Crystal  Symmetry  System  Theory  V/N [Å3/atom]
ordered BaS0.5Se0.5  R-3m  -  r2SCAN-L  34.4
Ga2Al2N3P  P3m1  +0.8% biaxial strain in the (0001) plane  rev-vdW-DF2  13.1